[PET-OMAD-S (machine-learned potential)] LaIr₂Ga₂ [P4/nmm, no. 129]: volume = 18.6 Å³ per atom
[r²SCAN] CrRh₂Te₄ [C2/m, no. 12]: magnetic moment per atom = 0.57 μ_B/atom